Computed values

Formula  Space group  System  Theory  Remark  Result  experimental value
orthorhombic HfTiB2  Pmc21  uniaxial [100] strain of +2%  revPBE  -  density of states within about 0.2 eV of the Fermi level 0.505 states/eV per atom; energy relative to the unstrained cell 6.152 meV/atom; uniaxial stress, positive in tension 8.447 GPa  -
Fe3CoB2  Fmm2  +1.6% biaxial strain in the (010) plane  r2SCAN  -  density of states within about 0.2 eV of the Fermi level 0.577 states/eV per atom; spin polarisation near the Fermi level -46.81 %; largest spin moment on one atom 2.334 μB  -
B2 LaHg  -  ε_biax = -1.5% in the (001) plane  WC  -  density of states within about 0.2 eV of the Fermi level 1.426 states/eV per atom; mean Fermi velocity 3.225 10⁵ m/s  -
Sc4Te3  R-3m  -  PBE  -  density of states within about 0.2 eV of the Fermi level 0.797 states/eV per atom  -
Hf2ZrTiN4  P2/m  +2% biaxial strain in the (001) plane, other dimensions held  PBEsol  -  density of states within about 0.2 eV of the Fermi level 0.377 states/eV per atom; energy relative to the unstrained cell 15.84 meV/atom; mean in-plane stress, positive in tension 11.70 GPa  -
hexagonal CdGa2SnO6  P-6m2  -  r2SCAN+rVV10  -  density of states within about 0.2 eV of the Fermi level 0.094 states/eV per atom  -
HfB2  P6/mmm  on the lattice of TiB2  PW91  -  density of states within about 0.2 eV of the Fermi level 0.093 states/eV per atom  -
CaRu2PAs  I4mm  -  PW91  -  density of states within about 0.2 eV of the Fermi level 0.293 states/eV per atom  -
rhombohedral Co3In2S2  R-3m  shear strain of +1.5% between the [0001] and [11-20] directions  BLYP  -  density of states within about 0.2 eV of the Fermi level 0.888 states/eV per atom; energy relative to the unstrained cell 0.415 meV/atom; shear stress 0.520 GPa  -
tetragonal Cd2PtZn  P4/mmm  ε_biax = -1.2% in the (001) plane  PBEsol  -  density of states within about 0.2 eV of the Fermi level 0.343 states/eV per atom; mean Fermi velocity 9.666 10⁵ m/s; mean in-plane stress, positive in tension -1.449 GPa  -
GeWS2Te2  P3m1  -  PBE  -  density of states within about 0.2 eV of the Fermi level 0.554 states/eV per atom  -
orthorhombic TaCrN2  Pmm2  -  r2SCAN  -  density of states within about 0.2 eV of the Fermi level 0.493 states/eV per atom; mean Fermi velocity 1.639 10⁵ m/s; spin polarisation near the Fermi level 87.17 %; largest spin moment on one atom 1.393 μB  -
B2 LuAu  -  ε_biax = -3% in the (111) plane  r2SCAN  -  density of states within about 0.2 eV of the Fermi level 0.458 states/eV per atom; mean Fermi velocity 7.699 10⁵ m/s; energy relative to the unstrained cell 21.95 meV/atom; mean in-plane stress, positive in tension -5.100 GPa  -
rhombohedral CaY2CrO6  R-3  -  PBE  -  density of states within about 0.2 eV of the Fermi level 0.564 states/eV per atom; spin polarisation near the Fermi level 100 %; largest spin moment on one atom 1.773 μB  -
orthorhombic TiTaSiGe  Pmmm  uniaxial [100] strain of +1%  AM05  -  density of states within about 0.2 eV of the Fermi level 0.493 states/eV per atom  -
orthorhombic ZrTi2VSi4  Pmm2  at 4 GPa  LDA  -  density of states within about 0.2 eV of the Fermi level 0.551 states/eV per atom  -
rhombohedral Pd3NiTe4  R3m  -  LDA  -  density of states within about 0.2 eV of the Fermi level 0.538 states/eV per atom  -
TaWS2Se2  -  sheet, -1.6% uniaxial strain in its plane, at right angles to a shortest lattice vector  PBEsol  -  density of states within about 0.2 eV of the Fermi level 0.494 states/eV per atom; energy relative to the unstrained cell 3.201 meV/atom; uniaxial stress, positive in tension -1.834 N/m  -
awaruite (Ni3Fe)  -  -  PBE  -  density of states within about 0.2 eV of the Fermi level 0.732 states/eV per atom; spin polarisation near the Fermi level -58.47 %; largest spin moment on one atom 2.942 μB  ordered moment 3.1 μB (single crystal, for Fe, 300 K, atomically ordered, neutron scattering)
trigonal HfWN2  P-3m1  ε_biax = +1% in the (10-10) plane  PBE  -  density of states within about 0.2 eV of the Fermi level 0.210 states/eV per atom; mean Fermi velocity 4.150 10⁵ m/s  -
rhombohedral Cr2Te3  R-3  -  LDA  -  density of states within about 0.2 eV of the Fermi level 0.450 states/eV per atom; spin polarisation near the Fermi level 46.08 %; largest spin moment on one atom 2.998 μB  Cr2Te3 (P-31c): ordered moment 2.1 μB (for Cr, neutron diffraction)
orthorhombic Hf2SnSe6  Immm  at 4 GPa  LDA  -  density of states within about 0.2 eV of the Fermi level 0.404 states/eV per atom  -
tetragonal Mn5Co4Pd  P4/mmm  -  revTPSS  -  density of states within about 0.2 eV of the Fermi level 0.664 states/eV per atom; spin polarisation near the Fermi level 77.30 %; largest spin moment on one atom 3.412 μB  -
tetragonal SrNi2Ge2  I4/mmm  at 3 GPa  PBEsol  -  density of states within about 0.2 eV of the Fermi level 0.650 states/eV per atom  -
tetragonal Li2FeTe2  P-4m2  ε_biax = -1% in the (001) plane  r2SCAN  not the ground state  density of states within about 0.2 eV of the Fermi level 0.198 states/eV per atom; spin polarisation near the Fermi level -99.04 %; largest spin moment on one atom 3.471 μB  -
monoclinic Zr2TiPdSi4  Pm  uniaxial ε_[001] = +4.5%, ε⊥ = 0  AM05  -  density of states within about 0.2 eV of the Fermi level 0.433 states/eV per atom  -
rock-salt ZnS  Fm-3m  -  LDA  doubtful  density of states within about 0.2 eV of the Fermi level 0.168 states/eV per atom  -
tetragonal BaSrRu2O6  P4/mmm  ε_biax = -0.5% in the (100) plane  PBEsol  doubtful  density of states within about 0.2 eV of the Fermi level 0.527 states/eV per atom; largest spin moment on one atom 1.137 μB  -
monoclinic Co2PtAl4  Cm  lattice fixed to that of Co2NiAl4  r2SCAN+rVV10  -  density of states within about 0.2 eV of the Fermi level 0.343 states/eV per atom; spin polarisation near the Fermi level -23.82 %; largest spin moment on one atom 0.934 μB  -
L12 MnPt3  Pm-3m  at 6 GPa  r2SCAN  -  density of states within about 0.2 eV of the Fermi level 0.686 states/eV per atom; mean Fermi velocity 4.880 10⁵ m/s; spin polarisation near the Fermi level 22.54 %; largest spin moment on one atom 4.013 μB  MnPt3 (Cu3Au type, Pm-3m) at ambient pressure: ordered moment 3.6 μB (for Mn, 77 K, atomically ordered)
orthorhombic WGeSi  Cmcm  ε_biax = +2% in the (010) plane  PBE  doubtful  density of states within about 0.2 eV of the Fermi level 0.166 states/eV per atom  -
B2 IrAl  Pm-3m  at 5 GPa  AM05  -  density of states within about 0.2 eV of the Fermi level 0.252 states/eV per atom; mean Fermi velocity 4.753 10⁵ m/s  -